Simulation summary

Q: What does HISS give for substitutional Ta on the Y site in yttrium aluminum silicide Y2Al3Si2 (C2/m, No. 12) (substituted fraction x = 1/8)?
A: The N(E) within ~0.4 eV of EF is 0.216 states/eV per atom.

Task: estimate the SevenNet-l3i5 (machine-learned potential) result for the barium tantalum oxide BaTa4O6 (P4/mmm, No. 123).
Answer: mean atomic volume 13.5 Å^3/atom

Task: estimate the PBEsol result for CaNiSiGe2 (I4mm).
Answer: c33 149.7 GPa, c44 50.59 GPa, Poisson's ratio from the Hill-averaged bulk and shear moduli 0.303, aggregate compressional wave velocity VP 5.348 km/s, transverse elastic wave velocity in the polycrystal 2.841 km/s and Debye temperature from elastic constants 366.8 K

Task: estimate the r2SCAN+rVV10 result for the (11-20) surface of CdHgTe2 (P3m1) (4.6 Å film).
Answer: theoretical minimum direct energy gap 2.186 eV